Simulation summary

We ran G0W0+BSE on rhombohedral NaLiGeTeO$_6$ (R3) and found that its binding energy of the first direct exciton is 1.218 eV, its lowest dipole-allowed exciton energy is 5.232 eV and its index of refraction at 589 nm (excitons included) is 1.795.

When ZrP2O6H2 (P-3m1) is calculated with HSE06+BSE, the binding energy of the first direct exciton is 1.173 eV and the index of refraction at 589 nm (excitons included) is 1.821.

When monoclinic zirconium oxide (applied [100]–[010] shear of +4.5%) is calculated with HSE06+BSE, the binding energy of the first direct exciton is 0.481 eV, the lowest dipole-allowed exciton energy is 4.861 eV and the index of refraction at 589 nm (excitons included) is 2.294. When unstrained ZrO2 (baddeleyite, P21/c) is measured, the refractive index is 2.2 (at 589 nm).

When trigonal silver fulminate (AgNCO) is calculated with HSE06+BSE, the binding energy of the first direct exciton is 0.945 eV, the lowest dipole-allowed exciton energy is 3.440 eV and the index of refraction at 589 nm (excitons included) is 2.064.